{"formula": "AlAu4CuZn2", "sg": "R-3m", "xc": "DFT-r2SCAN", "plasma frequency ωp [eV]": 8.46, "vF,rms [×10⁵ m/s]": 13.3, "ρλ [×10⁻¹⁶ Ω m²]": 9.45, "smallest intraband plasma frequency [eV]": 7.88, "largest intraband plasma frequency [eV]": 8.74, "figure of merit ρλ along the optimal transport axis [×10⁻¹⁶ Ω m²]": 8.82}
{"formula": "MnPd3Pt", "sg": "Cmcm", "xc": "DFT-r2SCAN", "magnetic moment [μB per atom]": 0.00}
{"formula": "KPS5Zr", "sg": "C2/m", "xc": "r2SCAN+rVV10", "VB1–VB2 splitting [eV]": 0.02}
{"formula": "Heusler MnNi2Sn", "sg": "Fm-3m", "xc": "DFT-r2SCAN", "Ni 3d orbital occupancy per atom": 9.0, "normalized first moment of the occupied Ni 3d projected density of states about EF [eV]": -2.08, "Mn 3d orbital occupancy per atom": 5.6, "normalized first moment of the occupied Mn 3d projected density of states about EF [eV]": -3.14, "Sn 5s orbital occupancy per atom": 1.4, "normalized first moment of the occupied Sn 5s projected density of states about EF [eV]": -8.88}
{"formula": "Ca3Al3TaSi2O14", "sg": "P321", "xc": "DFT-r2SCAN", "electron DOS effective mass [m0]": 5.3, "effective density of states in the conduction band at 300 K [per cm³]": 3.1e+20, "gap to the next-higher conduction band [eV]": 0.20, "hole effective mass [m0]": 5.2, "hole DOS mass mdh [m0]": 8.8, "Nv at 300 K [per cm³]": 6.6e+20}
{"formula": "Br6K2NaY", "sg": "P21/c", "xc": "r2SCAN+rVV10", "Y–Br nearest-neighbor distance [Å]": 2.78, "Na–Br nearest-neighbor distance [Å]": 2.89, "K–Br nearest-neighbor distance [Å]": 3.25}
{"formula": "BaF7FeNi", "sg": "Cc", "xc": "r2SCAN+U", "K/μ": 2.07, "compressional wave velocity [km s⁻¹]": 4.70, "sound velocity vT (shear mode) [km s⁻¹]": 2.55, "mean sound velocity vm [km s⁻¹]": 2.84, "Debye temperature TD [K]": 359, "minimum lattice contribution to the thermal conductivity [W/m-K]": 0.98}
{"formula": "Ca3Ge4Sr2", "sg": "P21/c", "xc": "DFT-r2SCAN", "magnetic moment [μB per atom]": 0.06}
{"formula": "BaIn2Sn3", "sg": "C2/m", "xc": "DFT-r2SCAN", "Ba 5d projected DOS at the Fermi level (states/eV per Ba atom)": 0.32, "In 5s projected DOS at the Fermi level (states/eV per In atom)": 0.10, "In 5p projected DOS at the Fermi level (states/eV per In atom)": 0.27, "Sn 5s projected DOS at the Fermi level (states/eV per Sn atom)": 0.068, "Sn 5p projected DOS at the Fermi level (states/eV per Sn atom)": 0.36}
{"formula": "Fe3Si5Tb2", "sg": "P4/mnc", "xc": "DFT-r2SCAN", "average volume of terbium atoms by Bader partitioning [Å3]": 15.5, "average volume of iron atoms by Bader partitioning [Å3]": 12.7, "average volume of silicon atoms by Bader partitioning [Å3]": 15.4}
{"formula": "C10H16Ga2", "sg": "P21/c", "xc": "r2SCAN+rVV10", "C–H nearest-neighbor distance [Å]": 1.09, "closest C–C contact distance [Å]": 1.40, "Ga–C nearest-neighbor distance [Å]": 1.95}
{"formula": "B2BaIrRu", "sg": "I-4m2", "xc": "DFT-r2SCAN", "Re εr at 633 nm wavelength": 8.2, "ε″(633 nm)": 8.7}
{"formula": "InLa3O3", "sg": "C2/m", "xc": "DFT-r2SCAN", "La 5d orbital occupancy per atom": 1.4, "normalized first moment of the occupied La 5d projected density of states about EF [eV]": -3.92, "La 4f orbital occupancy per atom": 0.2, "normalized first moment of the occupied La 4f projected density of states about EF [eV]": -3.45, "In 5s orbital occupancy per atom": 1.3, "normalized first moment of the occupied In 5s projected density of states about EF [eV]": -4.83}
{"formula": "Ba3LaNp2O9", "sg": "Cm", "xc": "r2SCAN shifted to the HSE06 gap", "refractive index nb at 589 nm": 2.05, "real part of the refractive index at 589 nm with the electric field 41° off the a axis": 2.05, "index of refraction at 589 nm for light polarized 41° from the c-axis": 2.13}
{"formula": "Mo7V", "sg": "P4/mmm", "xc": "DFT-r2SCAN", "volume [Å^3/atom]": 15.3}
{"formula": "B4MgW", "sg": "Immm", "xc": "DFT-r2SCAN", "W 5d projected DOS at the Fermi level (states/eV per W atom)": 0.73, "B 2p projected DOS at the Fermi level (states/eV per B atom)": 0.087}
{"formula": "AlMnO3", "sg": "P-1", "xc": "r2SCAN+U", "separation of the two highest valence bands in the VBM spin channel [eV]": 0.90}
{"formula": "Bi9I2", "sg": "P21/m", "xc": "r2SCAN+rVV10", "avg. Im ε_inter for λ from 800 to 2500 nm": 15}
{"formula": "Cl4H2Ni5O16Se6", "sg": "C2/c", "xc": "r2SCAN+U", "Vzz at the H nucleus [×10²¹ V/m²]": 3.22, "electric field gradient asymmetry η at the hydrogen nucleus": 0.17, "abs(CQ) for H [MHz]": 0.223, "position of the highest-frequency peak in the hydrogen NQR spectrum [MHz]": 0.176}
{"formula": "KCaBO3", "sg": "P63/mmc", "xc": "DFT-r2SCAN", "Vzz at the K nucleus [×10²¹ V/m²]": 5.91, "electric field gradient asymmetry η at the potassium nucleus": 0.00, "abs(CQ) for K [MHz]": 8.61, "position of the highest-frequency peak in the potassium NQR spectrum [MHz]": 4.31, "Vzz at the Ca nucleus [×10²¹ V/m²]": -1.37, "electric field gradient asymmetry η at the calcium nucleus": 0.00}
{"formula": "AuGeSr2", "sg": "P4/mmm", "xc": "DFT-r2SCAN", "average volume of strontium atoms by Bader partitioning [Å3]": 19.7, "average volume of gold atoms by Bader partitioning [Å3]": 35.3, "average volume of germanium atoms by Bader partitioning [Å3]": 37.1}
{"formula": "CuMn5Pt6", "sg": "Immm", "xc": "DFT-r2SCAN", "Mn 3d projected DOS at the Fermi level (states/eV per Mn atom)": 0.093, "Pt 5d projected DOS at the Fermi level (states/eV per Pt atom)": 0.15, "Cu 3d projected DOS at the Fermi level (states/eV per Cu atom)": 0.083}
{"formula": "Ni3AlSi2", "sg": "P-3m1", "xc": "DFT-r2SCAN", "formation energy [eV per atom]": -0.46}
{"formula": "Ac4CuO7", "sg": "C2/m", "xc": "r2SCAN shifted to the HSE06 gap", "index of refraction at 589 nm for light polarized 66° from the c-axis": 1.97, "real part of the refractive index at 589 nm with the electric field 23° off the a axis": 2.05, "refractive index nb at 589 nm": 2.63}
{"formula": "ZrTi2Co3", "sg": "P4/mmm", "xc": "DFT-r2SCAN", "average Bader charge of Zr [e]": 1.27, "average Bader charge of Ti [e]": 1.32, "average Bader charge of Co [e]": -1.30}
{"formula": "Cs2FeO4 (cesium ferrate)", "sg": "Pnma", "xc": "r2SCAN+U", "electron DOS effective mass [m0]": 6.1, "effective density of states in the conduction band at 300 K [per cm³]": 3.7e+20, "energy distance to the next-lowest conduction band with the same spin orientation [eV]": 0.00, "opposite-spin CB edge relative to the overall CB minimum [eV]": 0.22, "hole effective mass [m0]": 13, "hole DOS mass mdh [m0]": 10}
{"formula": "Bi4Pd3Sr2", "sg": "I4/mmm", "xc": "r2SCAN+rVV10", "CIE L*": 75, "a* (CIELAB colour)": 8, "yellowness (b*)": 17, "CIELAB chroma C*": 18}
{"formula": "Ti2N (dititanium nitride)", "sg": "R-3m", "xc": "DFT-r2SCAN", "abs(CQ) for N [MHz]": 0.275, "position of the highest-frequency peak in the nitrogen NQR spectrum [MHz]": 0.206}
{"formula": "BrINbSe2", "sg": "P-1", "xc": "r2SCAN+rVV10", "formation energy [eV per atom]": -0.79}
{"formula": "Ba3MgTa2O9 (barium magnesium tantalate)", "sg": "P-3m1", "xc": "DFT-r2SCAN", "electron DOS effective mass [m0]": 0.88, "effective density of states in the conduction band at 300 K [per cm³]": 2.1e+19, "gap to the next-higher conduction band [eV]": 0.10, "hole effective mass [m0]": 2.1, "hole DOS mass mdh [m0]": 6.9, "Nv at 300 K [per cm³]": 4.6e+20}
{"formula": "FrFePO4·6H2O", "sg": "Imm2", "xc": "r2SCAN+U", "volume magnetization μ0M [T]": 0.18}
{"formula": "AgCuI2", "sg": "Pmn21", "xc": "r2SCAN+rVV10", "average volume of silver atoms by Bader partitioning [Å3]": 24.9, "average volume of copper atoms by Bader partitioning [Å3]": 16.7, "average volume of iodine atoms by Bader partitioning [Å3]": 39.8}